compound  space group  case  theory  calculated energy of the lowest unoccupied state relative to the highest occupied state [eV]
Cu10HfSr  P6/mmm, No. 191  neutral V_{Cu} center (site 3 of 3), 36-atom supercell  vdW-DF-cx  0.000
wurtzite ZnO  P63mc  Ga substituting for Zn, 25% Ga  AM05  0.000